First-principles data

## reaction AlH3(N(CH3)3)* → AlH3* + N(CH3)3* on Al/Ir-terminated IrAl(110) precovered with 15.6 Ir per nm², 1.02 nm² cell
harmonic transition-state theory on rev-vdW-DF2 results
remark: this method missed its lab check on clean surfaces' barriers; no saddle, and the path may rise further; may be too fast, as any rise to the separated fragments isn't counted
log10 of the probability of reaction per surface impingement from the gas at 300 °C: 0.0

## HfZrO4 (Pc), Rh on Hf's site, net spin 1 μB at charge -2 and 0 μB at charge -3, in a metastable form at charge -3
r2SCAN meta-GGA results
remark: a lower electronic state was found; the host also self-traps holes; such energies were too low in their lab check
photon energy of vertical emission on hole capture at charge -3, if radiative: 2.49 eV

## the aqueous oxidation of the In-P bond of In(OH)2(H2O)-PH2 (a cluster model of InP) by H2O2, 2 further explicit waters, etchant at 1 mol/L, multistep oxidation
ωB97M-V/C-PCM//B3LYP-D4 results
remark: this method missed its lab check; includes the metal's uptake of water; the metal may hold too few waters
ΔG(separated reactants → reactant complex) at 25 °C: -25.3 kJ/mol
Gibbs energy of the first intermediate relative to the separated reactants, with the bond whole and no new group other than water on the metal after the oxidant has split, 25 °C: -323.9 kJ/mol
Gibbs energy of the second intermediate relative to the separated reactants (with the bond whole and a new group other than water on the metal after the oxidant has split, 25 °C): -333.1 kJ/mol
Gibbs free energy change at 25 °C from the separated reactants to the third transition state (2 H transfers): -301.9 kJ/mol
Gibbs energy of the third intermediate relative to the separated reactants (with the bond whole and a new group other than water on the metal after the oxidant has split, 25 °C): -328.0 kJ/mol
ΔG‡ of TS4 measured from the separated reactants (In–O bond-forming step, 25 °C): -319.4 kJ/mol

## an O vacancy holding one H in amorphous In-Ti oxide (In:Ti = 5:1), mean over sites
HSE06 + transition-state theory with r²SCAN prefactors results
remark: a learned potential made the glass; not checked against measurements; in r2SCAN it would probably ionise first at some sites
log10(k/s⁻¹) for the lowest-barrier M–H → hydroxyl conversion at 100 °C, q = +1: -0.8
log10(k/s⁻¹) for the lowest-barrier M–H → hydroxyl conversion at 250 °C, q = +1: 3.2
log10(k/s⁻¹) for the lowest-barrier M–H → hydroxyl conversion at 400 °C, q = +1: 5.4